Calculated properties

| Formula | Case | Method | Remark | Result |
|---|---|---|---|---|
| amorphous Al2O3 on amorphous InGaZn4O7 | mean line of the regular In atoms inside the amorphous InGaZn4O7 in a stack | PBEsol ΔSCF on HSE06 geometries | one small model of the interface | In 3d binding-energy shift from gaseous InCl₃, with the solid referenced to the VBM of amorphous InGaZn₄O₇ and the gas to the vacuum level -9.91 eV |
| pseudomorphic In₀.₅Ga₀.₅P layer on a GaAs(001) substrate | mean line of the regular In atoms inside the In0.5Ga0.5P in a stack | r²SCAN ΔSCF on HSE06 geometries | one small model of the interface; the alloy is an ordered stand-in | In 3d binding-energy shift from gaseous InCl₃, with the solid referenced to the VBM of GaAs and the gas to the vacuum level -9.21 eV |
| HfO₂-covered, indium-terminated InP(001) | mean line of the regular In atoms inside the InP in a stack | r²SCAN ΔSCF on HSE06 geometries | one small model of the interface | In 3d binding-energy shift from gaseous InCl₃, with the solid referenced to the VBM of InP and the gas to the vacuum level -9.50 eV |
| Al₂O₃-covered, indium-terminated InAs(001) | mean line of the regular In atoms inside the InAs in a stack | r²SCAN ΔSCF on HSE06 geometries | one small model of the interface | In 3d binding-energy shift from gaseous InCl₃, with the solid referenced to the VBM of InAs and the gas to the vacuum level -9.28 eV |
| a-Al₂O₃ on a-InGa₃Zn₂O₈ | mean line of the regular In atoms inside the amorphous InGa3Zn2O8 in a stack | r²SCAN ΔSCF on HSE06 geometries | one small model of the interface | In 3d binding-energy shift from gaseous InCl₃, with the solid referenced to the VBM of amorphous InGa₃Zn₂O₈ and the gas to the vacuum level -10.33 eV |